First-principles data

Within DFT-r2SCAN, Sc4Ru3Ag in P4/mmm is found to have a unscreened plasma energy of free electrons of 4.52 eV, a least unscreened plasma energy over polarisations of 4.35 eV, a lowest plasmon of 10.95 eV, a plasmonic quality −ε1/ε2 at 633 nm of 0.22, a sunlight absorbed by an opaque piece of 42 % and a daylight through a 10 nm film of 33 %.
CuAl in P4/nmm was studied in DFT-r2SCAN, where its unscreened plasma energy of free electrons equals 7.16 eV, its least unscreened plasma energy over polarisations equals 5.97 eV, its lowest plasmon equals 15.66 eV, its plasmonic quality −ε1/ε2 at 633 nm equals 0.51, its sunlight absorbed by an opaque piece equals 29 % and its daylight through a 10 nm film equals 15 %.
Zn2Ga in Fd-3m was studied in DFT-r2SCAN, where its unscreened plasma energy of free electrons equals 10.31 eV, its lowest plasmon equals 12.81 eV, its plasmonic quality −ε1/ε2 at 633 nm equals 2.4, its sunlight absorbed by an opaque piece equals 9 %, its daylight through a 10 nm film equals 11 % and its mean interband ε2 from 800 to 2500 nm equals 82.
Within DFT-r2SCAN, TiPt3 in P6_3/mmc is found to have a unscreened plasma energy of free electrons of 1.86 eV, a sunlight absorbed by an opaque piece of 39 %, a daylight through a 10 nm film of 10 %, a width of hyperbolic range of 0.00 eV and a mean interband ε2 from 800 to 2500 nm of 38.
BaCaNi3 in P3m1 was studied in r2SCAN+rVV10, where its unscreened plasma energy of free electrons equals 2.89 eV, its least unscreened plasma energy over polarisations equals 2.25 eV, its lowest plasmon equals 8.04 eV, its plasmonic quality −ε1/ε2 at 633 nm equals 0.30, its sunlight absorbed by an opaque piece equals 43 % and its daylight through a 10 nm film equals 39 %.
La3PdPt2Sn3 in P-62m was studied in DFT-r2SCAN, where its unscreened plasma energy of free electrons equals 2.38 eV, its least unscreened plasma energy over polarisations equals 1.98 eV, its lowest plasmon equals 13.36 eV, its plasmonic quality −ε1/ε2 at 633 nm equals 0.12, its sunlight absorbed by an opaque piece equals 46 % and its daylight through a 10 nm film equals 26 %.
Hf3C2 in R-3m was studied in DFT-r2SCAN, where its unscreened plasma energy of free electrons equals 3.62 eV, its least unscreened plasma energy over polarisations equals 3.10 eV, its lowest plasmon equals 20.57 eV, its sunlight absorbed by an opaque piece equals 52 %, its daylight through a 10 nm film equals 31 % and its width of hyperbolic range equals 0.00 eV.
Within DFT-r2SCAN, BaSrPd in Imma is found to have a unscreened plasma energy of free electrons of 2.24 eV, a least unscreened plasma energy over polarisations of 2.09 eV, a lowest plasmon of 6.20 eV, a plasmonic quality −ε1/ε2 at 633 nm of 0.44, a sunlight absorbed by an opaque piece of 48 % and a daylight through a 10 nm film of 52 %.
Within DFT-r2SCAN, Mg6ZnIn in P4/mmm is found to have a unscreened plasma energy of free electrons of 7.86 eV, a lowest plasmon of 11.35 eV, a plasmonic quality −ε1/ε2 at 633 nm of 2.6, a sunlight absorbed by an opaque piece of 14 %, a daylight through a 10 nm film of 22 % and a width of hyperbolic range of 0.00 eV.
Within DFT-r2SCAN, Pt3Bi2Se2 in I2_13 is found to have a unscreened plasma energy of free electrons of 3.18 eV, a lowest plasmon of 18.71 eV, a sunlight absorbed by an opaque piece of 47 %, a daylight through a 10 nm film of 26 % and a mean interband ε2 from 800 to 2500 nm of 33.
ScZr4Ni5Sn5 in R3m was studied in DFT-r2SCAN, where its unscreened plasma energy of free electrons equals 1.38 eV, its least unscreened plasma energy over polarisations equals 0.88 eV, its lowest plasmon equals 15.25 eV, its sunlight absorbed by an opaque piece equals 55 %, its daylight through a 10 nm film equals 25 % and its width of hyperbolic range equals 0.00 eV.
Np2N3 in Ia-3 was studied in DFT-r2SCAN, where its unscreened plasma energy of free electrons equals 0.57 eV, its sunlight absorbed by an opaque piece equals 67 %, its daylight through a 10 nm film equals 55 % and its mean interband ε2 from 800 to 2500 nm equals 13.